SevenNet-l3i5 (machine-learned potential) predicts that SrAuP(100) [#36] (12.0 Å thick layer) has a surface energy of 0.34 J/m².
hybrid DFT (HSE06) predicts that In$_3$Ga$_2$AlN$_3$As$_3$ [#8] (remark: doubtful: it includes the strain energy of another functional's geometry) has a formation energy of -0.17 eV per atom.
PBEsol+D3 gives Sb$_{Mg}$ in SrMg$_2$H$_6$ [#123] (1 in every 8 substituted) a net spin moment of the cell of 1 μB and a largest spin moment on one atom of 0.357 μB.
DFT (PBEsol) predicts that V$_4$Pt$_5$Au(110) [#123] (5.7 Å thick layer) has a work function of 4.98 eV.
r2SCAN+rVV10 gives V$_{Ba}^{×}$ (site 1 of 2) in Ba$_3$Fe$_2$InO$_9$ [#164] (30-site supercell) a density of states within about 0.4 eV of the Fermi level of 0.239 states/eV per atom, a spin polarisation near the Fermi level of -18.09 %, a net spin moment of the cell of 14.57 μB and a largest spin moment on one atom of 2.977 μB.
hybrid DFT (HSE06) gives TiAgAl$_2$(100) [#119] (9.7 Å thick layer) a work function of 4.16 eV.
optB88-vdW gives Cd substituting for Zn in ZnO [F-43m] (1 in 16) (remark: doubtful: it includes the strain energy of another functional's geometry) a substitution energy of 1.13 eV.
r2SCAN+D3(BJ)+SOC gives V$_{Ag}^{×}$ (site 3 of 3) in Pd$_3$Ag$_2$Al [#12] (36-site supercell) a density of states within about 0.4 eV of the Fermi level of 0.260 states/eV per atom.